First-principles data

According to PET-OMat-S (machine-learned potential), TaCoIrNi (space group #47) has an arithmetic mean of the Voigt and Reuss shear moduli of 130.3 GPa, an isotropic Young's modulus in the Voigt–Reuss–Hill (VRH) scheme of 332.1 GPa, a Poisson's ratio νH in the Hill approximation of 0.274, a longitudinal sound speed in the polycrystalline material of 5.223 km s⁻¹, a polycrystalline shear wave velocity of 2.914 km s⁻¹ and a ΘD (elastic) of 407.9 K.
According to PET-OMAD-S (machine-learned potential), Rb2AgP (space group #63) has an arithmetic mean of the Voigt and Reuss shear moduli of 11.97 GPa, an isotropic Young's modulus in the Voigt–Reuss–Hill (VRH) scheme of 30.33 GPa, a Poisson's ratio νH in the Hill approximation of 0.267, a longitudinal sound speed in the polycrystalline material of 2.971 km s⁻¹, a polycrystalline shear wave velocity of 1.674 km s⁻¹ and a ΘD (elastic) of 178.2 K.
According to PET-OMat-S (machine-learned potential), YCrFeCoC (space group #47) has an arithmetic mean of the Voigt and Reuss shear moduli of 71.38 GPa, an isotropic Young's modulus in the Voigt–Reuss–Hill (VRH) scheme of 183.0 GPa, a Poisson's ratio νH in the Hill approximation of 0.282, a longitudinal sound speed in the polycrystalline material of 5.770 km s⁻¹, a polycrystalline shear wave velocity of 3.181 km s⁻¹ and a ΘD (elastic) of 453.6 K.
At the PET-MAD-S 1.6 (machine-learned potential) level, YGe3 (space group #63) shows an arithmetic mean of the Voigt and Reuss shear moduli of 52.04 GPa, an isotropic Young's modulus in the Voigt–Reuss–Hill (VRH) scheme of 127.3 GPa, a Poisson's ratio νH in the Hill approximation of 0.223, a longitudinal sound speed in the polycrystalline material of 4.862 km s⁻¹, a polycrystalline shear wave velocity of 2.903 km s⁻¹ and a ΘD (elastic) of 348.8 K.
At the MACE-MPA-0 (machine-learned potential) level, Nb2CrSi6 (space group #21) shows an arithmetic mean of the Voigt and Reuss shear moduli of 143.5 GPa, an isotropic Young's modulus in the Voigt–Reuss–Hill (VRH) scheme of 349.8 GPa, a Poisson's ratio νH in the Hill approximation of 0.219, a longitudinal sound speed in the polycrystalline material of 8.584 km s⁻¹, a polycrystalline shear wave velocity of 5.149 km s⁻¹ and a ΘD (elastic) of 706.1 K.
At the MACE-MPA-0 (machine-learned potential) level, WFe2Ni (space group #123) shows an arithmetic mean of the Voigt and Reuss shear moduli of 124.6 GPa, an isotropic Young's modulus in the Voigt–Reuss–Hill (VRH) scheme of 323.3 GPa, a second-order elastic constant C11 of 388.0 GPa, a second-order elastic constant C12 of 184.3 GPa, a second-order elastic constant C13 of 219.5 GPa and a second-order elastic constant C33 of 377.4 GPa.
At the r²SCAN level, Mg3ZnSe2Te2 (space group #25) shows an arithmetic mean of the Voigt and Reuss shear moduli of 17.39 GPa, an isotropic Young's modulus in the Voigt–Reuss–Hill (VRH) scheme of 46.28 GPa, a Poisson's ratio νH in the Hill approximation of 0.331, a longitudinal sound speed in the polycrystalline material of 4.156 km s⁻¹ and a polycrystalline shear wave velocity of 2.091 km s⁻¹.
At the PET-OMat-S (machine-learned potential) level, Rh4Cu6NiRu (space group P-1) shows an arithmetic mean of the Voigt and Reuss shear moduli of 74.03 GPa, an isotropic Young's modulus in the Voigt–Reuss–Hill (VRH) scheme of 195.6 GPa, a Poisson's ratio νH in the Hill approximation of 0.321, a longitudinal sound speed in the polycrystalline material of 5.222 km s⁻¹, a polycrystalline shear wave velocity of 2.682 km s⁻¹ and a ΘD (elastic) of 382.2 K.